Calculated properties

| Crystal | Symmetry | Method | Result |
|---|---|---|---|
| Sr5Mn3O12F | P63/m | r²SCAN+U | hydrostatic pressure coefficient of the energy gap 6.4 meV/GPa; theoretical derivative of the band gap with respect to ln V -0.50 eV; theoretical volume deformation potential of the minimum direct band gap -0.48 eV; d(log moment)/d(log volume) 0.13; bulk modulus −V(∂P/∂V) 77.3 GPa |
| Cd3 Na2 O14 P4 | P-1 | r2SCAN | hydrostatic pressure coefficient of the energy gap 65.6 meV/GPa; theoretical derivative of the band gap with respect to ln V -4.85 eV; theoretical volume deformation potential of the minimum direct band gap -4.85 eV; bulk modulus −V(∂P/∂V) 73.9 GPa |
| Mg2ZrPt | F-43m | r2SCAN | hydrostatic pressure coefficient of the energy gap 19.2 meV/GPa; theoretical derivative of the band gap with respect to ln V -2.12 eV; theoretical volume deformation potential of the minimum direct band gap -1.29 eV; bulk modulus −V(∂P/∂V) 110 GPa |
| Mg3MnSe4 | P-43m | r²SCAN+rVV10 | hydrostatic pressure coefficient of the energy gap 59.8 meV/GPa; theoretical derivative of the band gap with respect to ln V -3.11 eV; theoretical volume deformation potential of the minimum direct band gap -3.22 eV; d(log moment)/d(log volume) 0.03; bulk modulus −V(∂P/∂V) 52.0 GPa |